Computed values

Compound & Space group & Functional & Average volume per atom [A^3/atom] \\
\hline
orthorhombic ordered KTa0.5Nb0.5O3 & Imm2 & PBE & 13.2 \\